{"formula": "Y2Ti2Si3", "sg": "R-3m", "xc": "r2SCAN", "average volume per atom [A^3/atom]": 21.7}
{"formula": "GaCu₃O₆", "sg": "Ibca", "xc": "r2SCAN+U", "E_form [eV/atom]": -0.85}
{"formula": "L-SbOF", "sg": "Pnma", "xc": "r2SCAN", "total magnetic moment per atom [μ_B/atom]": 0.00}
{"formula": "GaCu₂Ba₃", "sg": "P3m1", "xc": "r2SCAN", "total magnetic moment per atom [μ_B/atom]": 0.00}